compound	symmetry	case	theory	result
BaP3	C2/m	Sn substituting for P (3-fold site), 1 in 24	MACE-MPA-0 (machine-learned potential)	substitution energy 0.57 eV
Ir4InY3O14	R-3m	-	HSE06	formation energy -1.87 eV per atom
ZnB2C8N8	P-3m1	-	PET-OMAD-S+D3(BJ) (machine-learned potential)	volume 14.7 Å³ per atom
AlGa3Ca	I4mm	-	PET-OMat-S (machine-learned potential)	elastic constant C11 65.27 GPa; elastic constant C12 44.86 GPa; elastic constant C13 32.71 GPa; elastic constant C33 105.4 GPa; elastic constant C44 -12.99 GPa